Calculated properties

A hafnium-on-titanium substitution in tetragonal Ga$_{4}$MnTi in P4/mmm, No. 123 (1 in 4) was studied in HISS, where its density of states within about 0.4 eV of the Fermi level equals 0.200 states/eV per atom.
Within SOGGA11, monoclinic W$_{3}$Ta$_{3}$B$_{4}$ in C2, No. 5 is found to have a density of states within about 0.4 eV of the Fermi level of 0.319 states/eV per atom.
A hafnium-on-niobium substitution in tetragonal TaNb$_{2}$VC$_{4}$ in P4/mmm, No. 123 (1 in 8) was studied in HSE06 (remark: doubtful: the cells may differ in a second way, such as a distortion that only some of them made, so their differences needn't come from the stated change), where its density of states within about 0.4 eV of the Fermi level equals 0.334 states/eV per atom.
Within HSE06, a molybdenum-on-tungsten substitution (next to 7 Ta and 7 W) in orthorhombic W$_{5}$Ta$_{7}$ in Cmmm, No. 65 (1 in 10) is found to have a density of states within about 0.4 eV of the Fermi level of 0.680 states/eV per atom.
Within PBEsol, an antimony-on-tin substitution (site 2 of 2) in tetragonal Sn$_{3}$Pd$_{12}$Ca in P4/mmm, No. 123 (1 in 6) is found to have a density of states within about 0.4 eV of the Fermi level of 0.495 states/eV per atom.
Within HSE06, tetragonal AlAg$_{6}$Mg in P4/mmm, No. 123 is found to have a density of states within about 0.4 eV of the Fermi level of 0.242 states/eV per atom.
MnPd6Al in P4/mmm was studied in r2SCAN+rVV10, where its density of states within about 0.4 eV of the Fermi level equals 0.746 states/eV per atom, its spin polarisation near the Fermi level equals -4.00 % and its largest spin moment on one atom equals 4.221 μB.
A palladium-on-silicon substitution in tetragonal Ni$_{2}$HfSi$_{2}$ in I4/mmm, No. 139 (25% Pd) was studied in r²SCAN, where its density of states within about 0.4 eV of the Fermi level equals 0.677 states/eV per atom.